{"compound": "antipolar Pbca HfO₂ doped with 6.25 cat.% Si that successively fills adjacent cation planes perpendicular to the b axis of the polar phase", "system": "Hf₃₀Si₂O₆₄ periodic cell, no epitaxial constraint, relaxed lattice", "method": "HSE06 on r2SCAN+rVV10 geometries", "remark": "not checked against measurements", "highest occupied level relative to that of the polar Pca2_1 phase, aligned at the anions [eV]": 0.07, "CBM position referenced to the CBM of the polar Pca21 phase, using anion alignment [eV]": -0.26}
{"compound": "copper dialuminide", "space_group": "I4/mcm, no. 140", "system": "freestanding [100]-oriented nanowire, 1.35 nm in diameter,, 60 atoms/cell, cell formula Al₄₀Cu₂₀, 300 K, I ∥ wire axis", "method": "RPBE on rescaled r2SCAN geometries", "remark": "not checked against measurements; partly reconstructed from the ideal cut; the k-mesh may miscount a channel", "ballistic conductance [G₀]": 8.13, "area-specific ballistic conductance G_bal/A [×10¹⁵ S/m²]": 0.421, "ballistic conductance per unit area normalised by its bulk value": 0.447, "conductivity normalised by its bulk value at the same constant τ": 0.194}
{"compound": "isolated system of one neutral krypton atom and one neutral niobium atom", "system": "lowest-energy electronic state found", "method": "scalar-relativistic r2SCAN", "HOMO energy at 1.3 Å [eV]": -3.48, "HOMO energy at 1.4 Å [eV]": -3.64, "HOMO energy at 1.5 Å [eV]": -3.61, "HOMO energy at 1.6 Å [eV]": -3.39, "HOMO energy at 1.8 Å [eV]": -3.29, "HOMO energy at 2 Å [eV]": -3.26}
{"compound": "SiH₃Cl* → SiH₃* + Cl* on Co/Si-terminated CoSi(100)", "method": "RPBE//rev-vdW-DF2", "remark": "not checked against measurements", "reaction energy for separately adsorbed reactants and products [eV]": -0.04}
{"compound": "gas-phase EI fragmentation pathway CuCl(NH₂) + e⁻ → [CuCl]⁺ + NH₂ + 2e⁻", "method": "PBE0-D3(BJ)//ωB97X-D3(BJ)", "remark": "not checked against measurements; the double hybrid and the other functionals disagree", "thermodynamic threshold energy at 0 K [eV]": 12.37}
{"compound": "Si₃₆O₇₅H₆ model of amorphous SiO₂ with a 1:6 OH-to-Si ratio", "system": "one HF molecule", "method": "transition-state theory on rev-vdW-DF2 on r2SCAN+rVV10 geometries", "remark": "not checked against measurements; the glass is a bond-switching model; may hold only below about 10^1 Pa; uncertain by an order of magnitude or more; a real film may be far more permeable; in some cells a lower path may be missing", "lg P at 25 °C (permeability P in mol/(m·s·Pa), dilute permeant, median over 5 cells)": -18.7}
{"compound": "the aqueous cleavage of the Si-Si bond of Si(OH)3-SiH3 (a cluster model of silicon) by OH⁻", "system": "1 further explicit water, etchant at 1 mol/L, associative path", "method": "PBE0-D3(BJ)/SMD//B3LYP-D4", "remark": "this method missed its lab check; the change with temperature is unreliable; with so few waters the separated reactants lie too high, so the etchant seems too reactive", "log10 of the Eyring rate constant per bond (s⁻¹) at 80 °C and 1 M etchant": 5.1}
{"compound": "Pca2₁ Hf₀.₅Zr₀.₅O₂ with 12.5% Cr on cation sites, compensated by vacancies on 3.12% of O sites", "system": "cell and ions relaxed to zero stress, single Hf₁₄Zr₁₄Cr₄O₆₂ SQS cell", "method": "HSE", "mean static relative permittivity at constant strain": 22.9, "clamped static relative permittivity along a (long axis)": 19.0, "static dielectric constant along b at fixed strain": 23.2, "static k value along the polar c axis at fixed strain": 26.5}
{"compound": "low-density amorphous structure of InGaZnO₄ at 5.24 grams per cubic centimetre", "system": "O atom (bonded to 1 In and 2 Zn; to 2 In and 2 Zn without the defect; 1.74 Å from the defect) at an O vacancy holding two H (charge +2; as one H on metal and a hydroxyl; the missing O was bonded to 2 In and 2 Zn; nearest metals Zn at 1.9 Å, Zn at 2.0 Å, In at 2.3 Å, In at 2.7 Å and Ga at 3.5 Å)", "method": "HSE06 on r2SCAN geometries", "remark": "such values missed their lab check; a learned potential made the glass; the sign means little, as η is near 1", "C_Q (e²qQ/h) of ¹⁷O [MHz]": -4.23}
{"compound": "gaseous SeEt2", "system": "name: diethylselenium", "method": "r2SCAN-D4//ωB97X-D3(BJ)", "remark": "not checked against measurements; the ion is at best metastable", "adiabatic electron affinity EA_ad (anion fragments into a weakly bound complex) [eV]": -0.45, "negative-ion vertical detachment energy (ion made up of loosely held fragments) [eV]": 1.92}
{"compound": "tetragonal (P42/nmc) ZrO2 with Si on 6.25% of the cation sites", "system": "clamped to the polar phase's (001) plane at -2% biaxial strain, in its own lowest orientation, one quasi-random Zr30Si2O64 cell", "method": "DFT-LDA", "remark": "the same calculation in r2SCAN+rVV10 missed its lab check", "mean static relative permittivity at constant strain": 33.2, "out-of-plane static permittivity at fixed strain, fourfold axis in plane": 39.4, "ε_min^S (static, smallest principal value)": 23.0, "median principal value of the static relative permittivity tensor, constant strain": 35.8, "largest eigenvalue of the static dielectric tensor at fixed strain": 40.8}
{"compound": "boron nitride", "space_group": "F4̄3m, no. 216", "system": "glide on (111) with slip vector 1/2[11̄0], shuffle set", "method": "LDA on r2SCAN geometries", "remark": "not checked against measurements", "unstable stacking energy, atoms relaxed laterally as well as along the fault normal [mJ/m²]": 6836}